Compound	Space group	Case	Method	Remark	Activation energy for N-vacancy-mediated diffusion at equilibrium under Ta-rich conditions, referenced to the most stable site [eV]	Activation energy for N-vacancy-mediated diffusion at equilibrium under N-rich conditions, referenced to the most stable site [eV]
TaN	P-6m2, No. 187	dissolved Si, rich limits set by the pure elements or spontaneous vacancies, ignoring other compounds	RPBE on r2SCAN geometries	the same calculation in r2SCAN missed its lab check; may not be converged with the cell's size; this route is in doubt	5.93	11.11